Within HLE17, MnFe2Al3 [P4/mmm] is found to have a density of states within about 0.2 eV of the Fermi level of 0.826 states/eV per atom, a spin polarisation near the Fermi level of -60.91 % and a largest spin moment on one atom of 3.347 μB.

MnPtCu2 [I4/mmm] (+4.5% uniaxial strain along [110]) was studied in r2SCAN, where its mean transverse strain equals -1.520 %.

trigonal Na$_{2}$PbCl$_{6}$ (sodium lead chloride) [P-3m1] was studied in PET-OMat-S (machine-learned potential), where its lowest optical phonon at the zone centre (negative if imaginary) equals -62.88 cm⁻¹.

rhombohedral perovskite LaAlO$_{3}$ ((0001) biaxial strain, ε$_{∥}$ = -4.5%, ε$_{⊥}$ = 0) was studied in PBEsol, where its static dielectric constant equals 21.9. When unstrained LaAlO3 (perovskite, R-3c) is measured, the static permittivity is 23 (ceramic, at microwave frequency).

Within r2SCAN, tetragonal Ti$_{2}$V$_{2}$Au intermetallic [I4/mmm] is found to have a density of 8.568 g/cm³, a mean distance to the nearest neighbour of 2.668 Å, a lattice constant a of 3.118 Å, a lattice constant c of 15.73 Å and a mean distance from the Au site to its 8 nearest neighbours of 2.804 Å.

cubic Cs$_{2}$SrOsO$_{6}$ (cesium strontium osmium oxide) [Fm-3m] was studied in PBEsol (remark: doubtful), where its mean electronic relative permittivity equals 4.588 and its long-wavelength refractive index (mean over directions) equals 2.142.

tetragonal MgLaGe$_{2}$ (magnesium lanthanum germanide) [P4/mmm] (using the MgLaSn$_{2}$ cell parameters) was studied in PBEsol (remark: without LO-TO splitting), where its highest zone-center phonon equals 179 cm⁻¹.

Within HISS, MgSiO$_{3}$ post-perovskite [Cmcm] (+2.25% shear deformation between [010] and [100]) is found to have a calculated smallest direct gap of 8.631 eV, an energy relative to the unstrained cell of 1.053 meV/atom and a shear stress of 1.879 GPa. In experiments on unstrained MgSiO3 (enstatite, Pbca), the band gap is 8.8 eV (300 K, normal-incidence specular reflectance).